Computed values

Ba3Au in Immm was studied in r2SCAN, where its density equals 4.61 g/cc, its cohesive energy equals 2.81 eV atom⁻¹ and its density of states at the Fermi level equals 0.912 per eV per atom. hexagonal Sb₂Te was studied in r2SCAN, where its density equals 6.22 g/cc, its decomposition energy ΔEd (compound minus competing phases) equals 5 meV/atom, its cohesive energy equals 2.52 eV atom⁻¹ and its density of states at the Fermi level equals 0.05 per eV per atom.